Calculated properties

r2SCANh, of the electrons alone, at long wavelengths run on Ca23ZnSn4O32 (#65) finished: refractive index = 1.801, birefringence = 0.006
r2SCAN, of the electrons alone, at long wavelengths run on Sr2Ti3O8 (#12) finished: refractive index = 2.086, birefringence = 0.299